crystal & symmetry & case & method & remark & result \\
\hline
Lu$_{17}$Al$_{15}$O$_{48}$ & #2 & - & r2SCAN & - & electron self-trapping energy 0.96 eV \\
Pt$_2$AuAl & #123 & - & r2SCAN & - & bulk modulus 199 GPa \\
Hf$_{15}$MoC$_{16}$ & #229 & - & r2SCAN & - & bulk modulus 252 GPa \\
(10$\bar{1}$1)-oriented Ag$_4$MgNi$_3$O$_8$ surface & #166 & slab: large & the study of adsorption in BEEF-vdW (on RPBE's structures) & - & spread of the adsorption energy of O over BEEF-vdW's ensemble 0.13 eV; spread of the adsorption energy of OOH over BEEF-vdW's ensemble 0.37 eV; spread of the adsorption energy of O less that of OOH over BEEF-vdW's ensemble 0.29 eV \\
(20$\bar{1}$)-oriented Pb$_8$Ti$_{15}$TcO$_{39}$N surface & #8 & - & r2SCAN & may be polar & surface energy 0.90 J/m² \\
LiTl2In3F12 & P21/c & - & r2SCAN+rVV10 & - & formation energy -2.70 eV per atom \\
CoPt$_3$Cu & #160 & - & r2SCAN & - & bulk modulus 230 GPa \\
NaSc6RhI12 (sodium scandium rhodium iodide) & R-3, no. 148 & - & r2SCAN+rVV10 & - & formation energy -1.32 eV per atom \\
Y$_2$Tc$_2$O$_7$ & #227 & - & HSE06 & - & calculated least direct gap 2.92 eV \\
KLiPt4Al8 & R-3m & compare: mixture & LDA against the same mixture relaxed again & - & energy in LDA above the mixture of its competing phases 49 meV per atom \\
NiAl$_{32}$Sb$_{32}$ & #215 & interstitial H ($\mathrm{H_{i}}$) & r2SCAN, against HSE06's band edges & - & defect's donor level, below the conduction-band bottom 1.00 eV; defect's acceptor level, above the valence-band top 0.61 eV; defect's deepest level, from the nearer band edge 0.61 eV; formation energy of interstitial H⁺ at the valence-band top 0.70 eV \\
CoSc$_5$S$_4$ & #87 & - & r2SCAN & - & formation energy -1.67 eV per atom \\
Cs$_4$Rb$_2$MgV$_2$O$_8$Te & #164 & - & an optimally tuned hybrid (PBE-based, with a spin-orbit correction) & - & calculated excess of the least direct gap over the band gap, by the optimally tuned hybrid 0.18 eV \\
NaTiW$_3$Si$_8$N$_{16}$ & #187 & - & r2SCAN+rVV10 & - & density 5.51 g/cm³; energy above competing phases 55 meV/atom; cohesive energy 6.25 eV/atom; states at Fermi level 0.14 per eV per atom \\
(001)-oriented Ti$_4$WGe$_3$ surface & #140 & - & r2SCAN & - & surface energy 1.99 J/m² \\
ordered W$_{0.5}$Mo$_{0.5}$O$_3$ & #2 & - & r2SCAN & - & density 5.83 g/cm³; energy above competing phases 1 meV/atom; cohesive energy 6.02 eV/atom \\
(001)-oriented ordered CoGe$_{0.3}$Si$_{0.7}$ surface & #4 & - & r2SCAN & on (001), O next to Ge, H to Co & barrier to splitting gaseous H2O in r2SCAN 0.84 eV; barrier to splitting adsorbed H2O in r2SCAN 1.05 eV; transition-state energy for splitting H2O in r2SCAN 0.84 eV; energy of H2O's fragments side by side in r2SCAN 0.03 eV \\
sodium bismuthate(V) & #167 & - & r2SCAN & - & magnetic moment 0.00 μB per atom \\
LiCu$_{15}$B$_{16}$OSe$_{31}$ & #1 & - & r2SCANh & - & energy above competing phases 32 meV/atom \\
YZrGe$_2$ & #31 & - & r2SCAN & - & shear modulus 55 GPa; Young's modulus 141 GPa \\
Zr2Fe3Ni & P1 & (01-2) surface & r2SCAN & - & surface energy 2.28 J/m² \\
(11$\bar{1}$)-oriented Cs$_8$W$_3$TeO$_{16}$ surface & #6 & - & r2SCAN & - & surface energy 0.24 J/m² \\
tin(IV) sulfide & #227 & - & r2SCAN+rVV10 & - & magnetic moment 0.00 μB per atom \\
Ca$_4$Sc$_7$HfZr$_4$AsS$_{23}$ & #1 & - & DD-r2SCANH with spin-orbit coupling & - & calculated band gap 2.00 eV \\
TiNbAl$_2$ & #65 & - & r2SCAN & - & shear modulus 71 GPa; Young's modulus 181 GPa \\
Ca9In10Si12O48 & F222 & - & r2SCAN & - & density 4.67 g/cm³; energy above competing phases 34 meV/atom \\
H-type La2Si2O7 & P-1 & (001) surface & r2SCAN & - & surface energy 0.79 J/m² \\
LuTe3 & P-1 & - & r2SCAN+rVV10 & - & density 6.93 g/cm³; energy above competing phases 108 meV/atom; cohesive energy 3.89 eV/atom; states at Fermi level 0.21 per eV per atom \\
(0001)-oriented NiPd$_3$ surface & #164 & - & r2SCAN & - & work function 4.81 eV \\
BiIn$_3$Se$_6$ & #12 & - & r2SCAN+rVV10 & - & volume 27.4 Å³ per atom \\
Cu$_2$Ge$_3$O$_8$ & #12 & - & r2SCAN+U+rVV10 & - & bulk modulus 83 GPa \\
ordered Sn$_{0.5}$Ge$_{0.5}$O$_2$ & #65 & - & r2SCAN & - & bulk modulus 230 GPa \\